DFT results

clean W(110) surface, reaction HfCp2Cl2 → Hf(C5H5)2Cl* + Cl* (HfCp2Cl2 = dichlorobis(cyclopentadienyl)hafnium) at a full inhibitor layer of butanethiol (bound by BuSH → C4H9S* + ½ H2; 6.1 per nm²), less one molecule per cell,, 1.48 nm² supercell, gas pressure 10 Pa by transition-state theory on optB88-vdW//r2SCAN+rVV10 (remark: not checked against measurements; from a constrained structure, not a true saddle; its electronic state is in doubt; the reference layer relaxed to a lower form; with estimated vibrations) => Arrhenius activation energy of the reaction from the adsorbed state (250 °C) 1.52 eV, log10 of the rate constant of the reaction from the adsorbed state in s⁻¹ (250 °C) -2.6, log10 of the forward rate per site in s⁻¹, ignoring the reverse reaction (250 °C) -9.2
TiN(111) covered by a complete O layer continuing the N sublattice, with H on one third of the O atoms, reaction Ru(tmm)(CO)3 → Ru(tmm)(CO)2* + CO (Ru(tmm)(CO)3 = tricarbonyl(trimethylenemethane)ruthenium) at a full inhibitor layer of 3-hexyne (bound by hexyne + H* → C6H11*; 3.1 per nm²), less one molecule per cell,, 1.62 nm² supercell, gas pressure 10 Pa by transition-state theory on rev-vdW-DF2//r2SCAN+rVV10 (remark: not checked against measurements; a spectator ligand has slipped on or left its metal; from a constrained structure, not a true saddle; the true top may be higher; with estimated vibrations) => Arrhenius activation energy of the reaction from the adsorbed state (250 °C) 3.09 eV, log10 of the rate constant of the reaction from the adsorbed state in s⁻¹ (250 °C) -16.4, log10 of the reaction probability per collision (250 °C) -31.4
hydroxylated m-HfO2(-111) (2.3 terminal OH/nm², 2.3 bridging OH/nm²), reaction [C6H6N]* + HfCl4 → Cl* + [C6H6N]HfCl3 at a full inhibitor layer of aniline (bound by aniline + OH* → C6H6N* + H2O; 4.6 per nm²), less one molecule per cell,, 1.31 nm² supercell, gas pressure 10 Pa by transition-state theory on ωB97M-V//r2SCAN+rVV10 (remark: not checked against measurements; from a constrained structure, not a true saddle; the top may be a constrained point on the way into the layer; with estimated vibrations) => Arrhenius activation energy of the reaction from the adsorbed state (250 °C) 0.35 eV, log10 of the rate constant of the reaction from the adsorbed state in s⁻¹ (250 °C) 9.7, log10 of the reverse rate constant in s⁻¹ (250 °C) 7.4, log10 of the reaction probability per collision (250 °C) -3.9
clean Ru(0001) surface, reaction C3H8N* + H2O → NMe3 + OH* at a full inhibitor layer of trimethylamine (bound by NMe3 → C3H8N* + ½ H2; 3.2 per nm²), 1.57 nm² supercell, gas pressure 10 Pa by transition-state theory on r2SCAN+rVV10 (remark: this method missed its lab check on layers' densities and losses; includes a rearrangement of the surface) => Arrhenius activation energy of the reaction from the adsorbed state (250 °C) 0.92 eV, log10 of the prefactor of the reaction from the adsorbed state in s⁻¹ (250 °C) 11.8, log10 of the rate constant of the reaction from the adsorbed state in s⁻¹ (250 °C) 2.9
bare Cu(111), reaction C4H9S* + H2O → Et2S + OH* at a full inhibitor layer of diethyl sulfide (bound by Et2S → C4H9S* + ½ H2; 2.7 per nm²), 1.48 nm² cell, gas at 10 Pa by transition-state theory on optB88-vdW//r2SCAN+rVV10 (remark: r2SCAN+rVV10 missed its lab check on layers' densities and losses) => Arrhenius activation energy of the reaction from the adsorbed state (250 °C) 0.55 eV, log10 of the rate constant of the reaction from the adsorbed state in s⁻¹ (250 °C) 6.4, log10 of the reverse rate constant in s⁻¹ (250 °C) 3.1, Arrhenius activation energy of desorption of the gaseous product (250 °C) 0.91 eV, log10 of the rate constant of desorption of the gaseous product in s⁻¹ (250 °C) 8.8, log10 of the reaction probability per collision (250 °C) -5.8
methylated a-SiO2 slab modeling SiOCH, bearing 2.8 Si-CH3 groups and 1.4 OH groups per nm², reaction C3H9Si* + HNMe2 → C5H15NSi + H* (HNMe2 = dimethylamine) at a full inhibitor layer of (dimethylamino)trimethylsilane (bound by SiMe3(NMe2) + H* → SiC3H9* + C2H7N; 0.7 per nm²), 1.45 nm² supercell, gas pressure 10 Pa by transition-state theory on HSE06-D3(BJ)//r2SCAN+rVV10 (remark: r2SCAN+rVV10 missed its lab check on layers' densities and losses; a higher saddle may lie on the way; one patch of a glass that a learned potential made; the slab may have a lower form) => Arrhenius activation energy of the reaction from the adsorbed state (250 °C) 1.19 eV, log10 of the rate constant of the reaction from the adsorbed state in s⁻¹ (250 °C) -1.2, log10 of the reverse rate constant in s⁻¹ (250 °C) 6.5, log10 of the reaction probability per collision (250 °C) -14.1